Computed values

WMoO6 (P21/m), +2% biaxial strain in the (001) plane | DFT-PBE | lattice parameter a: 6.839 Å | lattice constant b: 5.436 Å | c-axis length: 6.576 Å | ρ: 5.273 g/cc | mean nearest-neighbour distance: 1.828 Å | d_min(Mo–first shell): 1.724 Å